Computed values

| formula | symmetry | functional | remark | formation energy per atom [eV/atom] |
|---|---|---|---|---|
| Cu2IrAg | C2/m, #12 | SevenNet-l3i5 (machine-learned potential) | - | 0.27 |
| Ga4NPAs2 | R3m, #160 | PBE+D3 | doubtful: it includes the strain energy of another functional's geometry | -0.20 |
| B2NSb | R3m, #160 | DFT (PBEsol) | doubtful: it includes the strain energy of another functional's geometry | 0.59 |
| PtCu3As2 | P-4m2, #115 | DFT-LDA | - | -0.02 |
| Li2Fe3TaO8 | C2/m | PBE+U | - | -2.26 |
| ordered W0.5Mo0.5Se1.5Te0.5 | P3m1, #156 | PBE+D3(BJ) | - | -0.51 |
| Hf2N2S | P6_3/mmc, #194 | PET-MAD-S 1.6 (machine-learned potential) | - | -2.03 |
| ordered CuS0.5Se0.5 | P3m1, #156 | rev-vdW-DF2 | - | -0.21 |